Crystal; Case; Functional; Remark; Result
Si(100)(2×1) with two Cl atoms per dimer (one on each Si); "etch step (*Si)2(*SiCl)CCl + HCl(g) → (*Si)2CHCl + *SiCl2 (HCl breaking the C-Si dimer bond; C in place of the reacting Si atom), 1.18 nm² slab model"; transition-state theory on HSE06-D3(BJ)//r2SCAN+rVV10; "r2SCAN+rVV10 missed its lab check on barriers; a lower path may exist"; "log base 10 of the number of barrier crossings per second per open site from the gas at 25 °C and 1 Torr -25.5; log base 10 of the number of barrier crossings per second per open site from the gas at 250 °C and 1 Torr -13.2; log base 10 of the number of barrier crossings per second per open site from the gas at 600 °C and 1 Torr -6.5; base-10 logarithm of the first-order rate constant in s⁻¹ for reaction of the adsorbed reactant at 25 °C -19.3; base-10 logarithm of the first-order rate constant in s⁻¹ for reaction of the adsorbed reactant at 250 °C -6.2"
amorphous HfO2 surface with 6.7 OH groups per square nanometer; "reaction O-ZrCl3* + H2O → O-ZrCl2(OH)* + HCl (co-reactant's ligand exchange; following O-H* + ZrCl4 → O-ZrCl3* + HCl; the grafted Zr is bonded to one O and one OH of the surface), lateral cell size 1.19 nm²"; transition-state theory on rev-vdW-DF2//r2SCAN+rVV10; "r2SCAN+rVV10 missed its lab check on barriers; a higher saddle may lie on the way; one patch of a glass that a learned potential made; the barrier may be largely the molecule's release from another site; the products lie above the transition state; the saddle may be that of another motion"; "decadic logarithm of the rate of passage over the barrier (s⁻¹ per empty site) starting from gas at 1 Torr and 200 °C 3.5; decadic logarithm of the rate of passage over the barrier (s⁻¹ per empty site) starting from gas at 1 Torr and 300 °C 3.7; decadic logarithm of the rate of passage over the barrier (s⁻¹ per empty site) starting from gas at 1 Torr and 400 °C 3.9; log10 of the first-order rate constant in s⁻¹ for barrier crossing from the adsorbed state at 100 °C 2.1; log10 of the first-order rate constant in s⁻¹ for barrier crossing from the adsorbed state at 200 °C 5.0; log10 of the first-order rate constant in s⁻¹ for barrier crossing from the adsorbed state at 300 °C 6.9"
hydroxylated α-Al2O3 (0001) with a bridging OH density of 15.3 nm⁻²; "reaction O-ZnEt* + H2O → O-Zn(OH)* + C2H6 (co-reactant's ligand exchange; following O-H* + ZnEt2 → O-ZnEt* + C2H6; the grafted Zn is bonded to one O and two OH of the surface), lateral cell size 1.37 nm²"; transition-state theory on r2SCAN+rVV10; "this method missed its lab check on barriers; the reference surface relaxed to a lower form"; "decadic logarithm of the rate of passage over the barrier (s⁻¹ per empty site) starting from gas at 1 Torr and 100 °C -5.6; decadic logarithm of the rate of passage over the barrier (s⁻¹ per empty site) starting from gas at 1 Torr and 200 °C -3.8; decadic logarithm of the rate of passage over the barrier (s⁻¹ per empty site) starting from gas at 1 Torr and 300 °C -2.7; decadic logarithm of the rate of passage over the barrier (s⁻¹ per empty site) starting from gas at 1 Torr and 400 °C -1.8; log10 of the first-order rate constant in s⁻¹ for barrier crossing from the adsorbed state at 100 °C -3.7; log10 of the first-order rate constant in s⁻¹ for barrier crossing from the adsorbed state at 200 °C -0.3"
alpha-cristobalite SiO2 (101) surface, single silanol coverage 4.9 /nm²; "reaction O-Hf(C5H5)(NMe2)2* + MeOH → O-Hf(C5H5)(NMe2)(OMe)* + HNMe2 (co-reactant's ligand exchange; following O-H* + HfCp(NMe2)3 → O-Hf(C5H5)(NMe2)2* + HNMe2; the grafted Hf is bonded to one O of the surface), lateral cell area of 1.63 nm²"; transition-state theory on HSE06-D3(BJ)//r2SCAN+rVV10; "r2SCAN+rVV10 missed its lab check on barriers; a higher saddle may lie on the way; a lower path may exist"; "decadic logarithm of the rate per available site in 1/s, from the gas phase over the barrier, at 1 Torr and 100 °C 4.3; decadic logarithm of the rate per available site in 1/s, from the gas phase over the barrier, at 1 Torr and 200 °C 3.6; decadic logarithm of the rate per available site in 1/s, from the gas phase over the barrier, at 1 Torr and 300 °C 3.2; decadic logarithm of the rate per available site in 1/s, from the gas phase over the barrier, at 1 Torr and 400 °C 2.9; log₁₀ of the first-order rate constant for reaction from the adsorbed state, in s⁻¹, at 100 °C 6.0; log₁₀ of the first-order rate constant for reaction from the adsorbed state, in s⁻¹, at 200 °C 7.5"
clean InN(0001) surface with indium adatoms in a (2×2) arrangement; "reaction HCl(g) → Cl* + H* (dissociative adsorption; Cl goes to the In adatom and H to the In rest atom) at an adatom and the nearest rest atom (bare In and bare In), lateral cell area of 1.30 nm²"; transition-state theory on rev-vdW-DF2//r2SCAN+rVV10; "r2SCAN+rVV10 missed its lab check on barriers; a barrierless path may exist; its electronic state is in doubt; the path was followed in a higher electronic state"; "decadic logarithm of the rate per available site in 1/s, from the gas phase over the barrier, at 1 Torr and 400 °C 4.0; decadic logarithm of the rate per available site in 1/s, from the gas phase over the barrier, at 1 Torr and 550 °C 3.9; decadic logarithm of the rate per available site in 1/s, from the gas phase over the barrier, at 1 Torr and 700 °C 3.8"
Ge(110) surface with H termination; "reaction GeH3SiH3(g) + H* → GeH3* + SiH4(g) (exchange with a surface group; the molecule's Ge atom gives one of its own H atoms to the leaving group, and takes the surface's) at a surface Ge atom, lateral cell area of 1.36 nm²"; transition-state theory on r2SCAN+rVV10; not checked against measurements; "decadic logarithm of the rate per available site in 1/s, from the gas phase over the barrier, at 1 Torr and 300 °C -8.4; decadic logarithm of the rate per available site in 1/s, from the gas phase over the barrier, at 1 Torr and 400 °C -6.7; decadic logarithm of the rate per available site in 1/s, from the gas phase over the barrier, at 1 Torr and 500 °C -5.4; log₁₀ of the first-order rate constant for reaction from the adsorbed state, in s⁻¹, at 300 °C 0.4; log₁₀ of the first-order rate constant for reaction from the adsorbed state, in s⁻¹, at 400 °C 2.2; log₁₀ of the first-order rate constant for reaction from the adsorbed state, in s⁻¹, at 500 °C 3.6"
amorphous Si3N4 surface with 4.3 F/nm² and 4.3 NH/nm²; etch step (*N)3SiF + H(g) → (*N)2SiHF + *N• (H• breaking the Si-N back bond, from the Si side), initial Si coordination: F at 1.58, N at 1.73, N at 1.77, N at 1.80 Å, bond broken: 1.80 Å, lateral cell area 1.16 nm²; transition-state theory on r2SCAN+rVV10; "this method missed its lab check on barriers; a lower path may exist; its edge-sharing tetrahedra may be unusually reactive; one patch of a glass that a learned potential made; one site of one small amorphous model; semilocal DFT tends to lower or remove radicals' barriers; the surface is metastable, as it has a lower form"; "log base 10 of the number of barrier crossings per second per open site from the gas at 25 °C and 1 Torr -1.9; log base 10 of the number of barrier crossings per second per open site from the gas at 250 °C and 1 Torr 1.0; log base 10 of the number of barrier crossings per second per open site from the gas at 600 °C and 1 Torr 2.5"
(10-10) face of AlN with one F adsorbed on each topmost Al site and one H on each topmost N site; etch step *NH + HI(g) → I (on 1 Al) + *NH-H (HI splitting its H-I bond), 0.93 nm² slab model; transition-state theory on r2SCAN+rVV10; not checked against measurements; "log base 10 of the number of barrier crossings per second per open site from the gas at 25 °C and 1 Torr -32.8; log base 10 of the number of barrier crossings per second per open site from the gas at 250 °C and 1 Torr -17.9; log base 10 of the number of barrier crossings per second per open site from the gas at 600 °C and 1 Torr -9.8; base-10 logarithm of the first-order rate constant in s⁻¹ for reaction of the adsorbed reactant at 25 °C -29.6; base-10 logarithm of the first-order rate constant in s⁻¹ for reaction of the adsorbed reactant at 250 °C -12.0; base-10 logarithm of the first-order rate constant in s⁻¹ for reaction of the adsorbed reactant at 600 °C -2.6"
clean GaSb(110); "reaction SiH4(g) → SiH3* + H* (dissociative adsorption; SiH3 goes to the Ga atom and H to the Sb atom) at two bonded surface atoms (bare Ga and bare Sb), 1.58 nm² cell"; transition-state theory on ωB97M-V//r2SCAN+rVV10; r2SCAN+rVV10 missed its lab check on barriers; "decadic logarithm of the rate per available site in 1/s, from the gas phase over the barrier, at 1 Torr and 400 °C -4.7; decadic logarithm of the rate per available site in 1/s, from the gas phase over the barrier, at 1 Torr and 550 °C -3.1; decadic logarithm of the rate per available site in 1/s, from the gas phase over the barrier, at 1 Torr and 700 °C -2.0; log₁₀ of the first-order rate constant for reaction from the adsorbed state, in s⁻¹, at 400 °C 1.8; log₁₀ of the first-order rate constant for reaction from the adsorbed state, in s⁻¹, at 550 °C 3.7; log₁₀ of the first-order rate constant for reaction from the adsorbed state, in s⁻¹, at 700 °C 5.0"
Si0.5Ge0.5(100)-(2×1), with one Cl on each dimer atom; etch step H(g) → H (on its neighbour Si), with the surface's Si-Si parted (the first reaction of H• near the Si-Si back bond of (*GeCl)(*Si)2SiCl), near the site: one Si atom starts bonded to Si at 2.36, Si at 2.36, Si at 2.39, Ge at 2.41 Å, 1.22 nm² cell; transition-state theory on HSE06-D3(BJ)//r2SCAN+rVV10; "this method missed its lab check on barriers; another bond may react more easily; one random arrangement of the alloy; semilocal DFT tends to lower or remove radicals' barriers; the saddle may be that of another motion"; "log10 of the rate in s⁻¹ at which a free site reacts over the barrier with the gas at 1 Torr, 25 °C 4.5; log10 of the rate in s⁻¹ at which a free site reacts over the barrier with the gas at 1 Torr, 250 °C 4.8; log10 of the rate in s⁻¹ at which a free site reacts over the barrier with the gas at 1 Torr, 600 °C 5.0"
LaF3 (0001) surface; ligand transfer F* + B(OCH3)3 → OCH3* + BF(OCH3)2, which hands OCH3 to a top La atom (originally bonded to 9 F), A = 1.33 nm² per surface cell; transition-state theory on rev-vdW-DF2//r2SCAN+rVV10; "r2SCAN+rVV10 missed its lab check on barriers; a higher saddle may lie on the way; a lower path may exist; the products lie above the transition state; the saddle covers only a later part of the step"; "log10 of the rate in s⁻¹ at which a free site reacts over the barrier with the gas at 1 Torr, 150 °C -3.7; log10 of the rate in s⁻¹ at which a free site reacts over the barrier with the gas at 1 Torr, 250 °C -3.2; log10 of the rate in s⁻¹ at which a free site reacts over the barrier with the gas at 1 Torr, 350 °C -2.8; log10 of the first-order rate constant in s⁻¹ for reaction of the adsorbed reactant at 150 °C -0.4; log10 of the first-order rate constant in s⁻¹ for reaction of the adsorbed reactant at 250 °C 2.1; log10 of the first-order rate constant in s⁻¹ for reaction of the adsorbed reactant at 350 °C 3.9"
bixbyite Y2O3(111) ALD starting surface with 3.1 bridging hydroxyls (OH) per nm²; "reaction O-Y(MeCp)2* + H2O → O-Y(MeCp)(OH)* + MeCpH (co-reactant's ligand exchange; following O-H* + Y(MeCp)3 → O-Y(MeCp)2* + MeCpH; the grafted Y is bonded to one O and one OH of the surface), lateral cell area of 1.94 nm²"; transition-state theory on HSE06-D3(BJ)//r2SCAN+rVV10; "r2SCAN+rVV10 missed its lab check on barriers; the barrier may be largely the molecule's release from another site; the products lie above the transition state"; "decadic logarithm of the rate per available site in 1/s, from the gas phase over the barrier, at 1 Torr and 200 °C 2.2; decadic logarithm of the rate per available site in 1/s, from the gas phase over the barrier, at 1 Torr and 300 °C 2.2; decadic logarithm of the rate per available site in 1/s, from the gas phase over the barrier, at 1 Torr and 400 °C 2.2; log₁₀ of the first-order rate constant for reaction from the adsorbed state, in s⁻¹, at 100 °C 0.2; log₁₀ of the first-order rate constant for reaction from the adsorbed state, in s⁻¹, at 200 °C 2.9; log₁₀ of the first-order rate constant for reaction from the adsorbed state, in s⁻¹, at 300 °C 4.7"
adsorbate-free rutile GeO2(110); "etch step *Ge + *OH + HCl(g) → *Ge-Cl + H2O(g) (HCl turning OH into H2O; once the site has reacted with 1 HCl), 1.07 nm² slab model"; transition-state theory on rev-vdW-DF2//r2SCAN+rVV10; "not checked against measurements; sensitive to the slab's thickness; the products lie above the transition state"; "log base 10 of the number of barrier crossings per second per open site from the gas at 600 °C and 1 Torr 4.5; base-10 logarithm of the first-order rate constant in s⁻¹ for reaction of the adsorbed reactant at 25 °C 11.4; base-10 logarithm of the first-order rate constant in s⁻¹ for reaction of the adsorbed reactant at 250 °C 11.6; base-10 logarithm of the first-order rate constant in s⁻¹ for reaction of the adsorbed reactant at 600 °C 11.8"
H-covered 3C-SiC(001)-2×1; "reaction SiH4(g) + H* → SiH3* + H2(g) (exchange with a surface group; the molecule's Si atom gives one of its own H atoms to the leaving group, and takes the surface's) at a surface Si atom, 1.52 nm² cell"; transition-state theory on HSE06-D3(BJ)//r2SCAN+rVV10; not checked against measurements; "decadic logarithm of the rate per available site in 1/s, from the gas phase over the barrier, at 1 Torr and 1100 °C -2.0; decadic logarithm of the rate per available site in 1/s, from the gas phase over the barrier, at 1 Torr and 1350 °C -0.7; decadic logarithm of the rate per available site in 1/s, from the gas phase over the barrier, at 1 Torr and 1600 °C 0.3"
amorphous Si2N2O with 1.7 NH2, 3.4 OH and 3.4 NH per nm²; "etch step (*NH)(*O)Si(OH)2 + H2O(g) → (*NH)Si(OH)3 + *OH (H2O breaking the Si-O back bond, with a neighbouring group of the surface as the proton's relay; once the site has reacted with 1 H2O), at the Si that starts bonded to O at 1.62, O at 1.63, O at 1.66 and N at 1.71 Å, whose 1.66 Å bond breaks, 1.18 nm² cell"; transition-state theory on rev-vdW-DF2//r2SCAN+rVV10; "r2SCAN+rVV10 missed its lab check on barriers; its edge-sharing tetrahedra may be unusually reactive; one patch of a glass that a learned potential made; one site of one small amorphous model; the surface is metastable, as it has a lower form"; "log base 10 of the number of barrier crossings per second per open site from the gas at 250 °C and 1 Torr -10.6; log base 10 of the number of barrier crossings per second per open site from the gas at 600 °C and 1 Torr -5.7; base-10 logarithm of the first-order rate constant in s⁻¹ for reaction of the adsorbed reactant at 25 °C -20.4; base-10 logarithm of the first-order rate constant in s⁻¹ for reaction of the adsorbed reactant at 250 °C -6.6; base-10 logarithm of the first-order rate constant in s⁻¹ for reaction of the adsorbed reactant at 600 °C 0.8"
Ni(111) at zero adsorbate coverage; etch step CHF3(g) → CHF2 (on 1 Ni) + F (on 3 Ni) (CHF3 breaking its C-F bond), A = 0.83 nm² per surface cell; transition-state theory on rev-vdW-DF2//r2SCAN+rVV10; not checked against measurements; "log10 of the rate in s⁻¹ at which a free site reacts over the barrier with the gas at 1 Torr, 25 °C -20.6; log10 of the rate in s⁻¹ at which a free site reacts over the barrier with the gas at 1 Torr, 250 °C -10.2; log10 of the rate in s⁻¹ at which a free site reacts over the barrier with the gas at 1 Torr, 600 °C -4.5; log10 of the first-order rate constant in s⁻¹ for reaction of the adsorbed reactant at 25 °C -12.1"
bare zinc-blende ZnS(110); etch step COF2(g) → COF (on 1 S) + F (on 1 Zn) (COF2 breaking its C-F bond), 1.22 nm² cell; transition-state theory on r2SCAN+rVV10; "not checked against measurements; a lower path may exist"; "log10 of the rate in s⁻¹ at which a free site reacts over the barrier with the gas at 1 Torr, 25 °C -5.9; log10 of the rate in s⁻¹ at which a free site reacts over the barrier with the gas at 1 Torr, 250 °C -3.0; log10 of the rate in s⁻¹ at which a free site reacts over the barrier with the gas at 1 Torr, 600 °C -1.2; log10 of the first-order rate constant in s⁻¹ for reaction of the adsorbed reactant at 25 °C -3.6; log10 of the first-order rate constant in s⁻¹ for reaction of the adsorbed reactant at 250 °C 3.0; log10 of the first-order rate constant in s⁻¹ for reaction of the adsorbed reactant at 600 °C 6.6"
hexagonal La2O3(0001) surface, bare; etch step CHF3(g) → CHF2 (on 1 La and 1 O) + F (on 3 La), with the surface's La-O formed (CHF3 breaking its C-F bond), 1.20 nm² slab model; transition-state theory on HSE06-D3(BJ)//r2SCAN+rVV10; "not checked against measurements; a lower path may exist"; "log base 10 of the number of barrier crossings per second per open site from the gas at 25 °C and 1 Torr -34.5; log base 10 of the number of barrier crossings per second per open site from the gas at 250 °C and 1 Torr -19.0; log base 10 of the number of barrier crossings per second per open site from the gas at 600 °C and 1 Torr -10.5; base-10 logarithm of the first-order rate constant in s⁻¹ for reaction of the adsorbed reactant at 25 °C -28.1; base-10 logarithm of the first-order rate constant in s⁻¹ for reaction of the adsorbed reactant at 250 °C -10.5; base-10 logarithm of the first-order rate constant in s⁻¹ for reaction of the adsorbed reactant at 600 °C -1.1"
clean InP(111)A-2×2; "reaction Zn(CH3)2(g) → ZnCH3* + CH3* (dissociative adsorption; ZnCH3 goes to the P atom and CH3 to the In atom) at two bonded surface atoms (bare In and bare P), 1.80 nm² cell"; transition-state theory on rev-vdW-DF2//r2SCAN+rVV10; r2SCAN+rVV10 missed its lab check on barriers; "decadic logarithm of the rate per available site in 1/s, from the gas phase over the barrier, at 1 Torr and 400 °C 2.4; decadic logarithm of the rate per available site in 1/s, from the gas phase over the barrier, at 1 Torr and 550 °C 2.3; decadic logarithm of the rate per available site in 1/s, from the gas phase over the barrier, at 1 Torr and 700 °C 2.2; log₁₀ of the first-order rate constant for reaction from the adsorbed state, in s⁻¹, at 400 °C 10.7; log₁₀ of the first-order rate constant for reaction from the adsorbed state, in s⁻¹, at 550 °C 11.0; log₁₀ of the first-order rate constant for reaction from the adsorbed state, in s⁻¹, at 700 °C 11.1"
clean GaN(10-10) surface; "reaction SiH2Cl2(g) → SiH2Cl* + Cl* (dissociative adsorption; SiH2Cl goes to the Ga atom and Cl to the N atom) at two top atoms that face each other across a trough (bare Ga and bare N), lateral cell area of 1.32 nm²"; transition-state theory on r2SCAN+rVV10; "this method missed its lab check on barriers; a lower path may exist"; "decadic logarithm of the rate per available site in 1/s, from the gas phase over the barrier, at 1 Torr and 700 °C -9.3; decadic logarithm of the rate per available site in 1/s, from the gas phase over the barrier, at 1 Torr and 900 °C -7.4; decadic logarithm of the rate per available site in 1/s, from the gas phase over the barrier, at 1 Torr and 1100 °C -6.0; log₁₀ of the first-order rate constant for reaction from the adsorbed state, in s⁻¹, at 700 °C -1.8; log₁₀ of the first-order rate constant for reaction from the adsorbed state, in s⁻¹, at 900 °C 0.6; log₁₀ of the first-order rate constant for reaction from the adsorbed state, in s⁻¹, at 1100 °C 2.3"
bare GaAs(110); reaction NH3 → NH2* + H* (dissociative adsorption), 1.35 nm² cell; transition-state theory on ωB97M-V//r2SCAN+rVV10; r2SCAN+rVV10 missed its lab check on barriers; "decadic logarithm of the rate per available site in 1/s, from the gas phase over the barrier, at 1 Torr and 400 °C -3.5; log₁₀ of the first-order rate constant for reaction from the adsorbed state, in s⁻¹, at 100 °C -14.4; log₁₀ of the first-order rate constant for reaction from the adsorbed state, in s⁻¹, at 200 °C -8.6; log₁₀ of the first-order rate constant for reaction from the adsorbed state, in s⁻¹, at 300 °C -4.7; log₁₀ of the first-order rate constant for reaction from the adsorbed state, in s⁻¹, at 400 °C -2.0"
clean InSb(110) surface; "reaction SiH4(g) → SiH3* + H* (dissociative adsorption; SiH3 goes to the Sb atom and H to the In atom) at two bonded surface atoms (bare In and bare Sb), lateral cell area of 1.80 nm²"; transition-state theory on r2SCAN+rVV10; this method missed its lab check on barriers; "decadic logarithm of the rate per available site in 1/s, from the gas phase over the barrier, at 1 Torr and 300 °C -6.0; decadic logarithm of the rate per available site in 1/s, from the gas phase over the barrier, at 1 Torr and 400 °C -4.7; decadic logarithm of the rate per available site in 1/s, from the gas phase over the barrier, at 1 Torr and 500 °C -3.7; log₁₀ of the first-order rate constant for reaction from the adsorbed state, in s⁻¹, at 300 °C 0.7; log₁₀ of the first-order rate constant for reaction from the adsorbed state, in s⁻¹, at 400 °C 2.3; log₁₀ of the first-order rate constant for reaction from the adsorbed state, in s⁻¹, at 500 °C 3.5"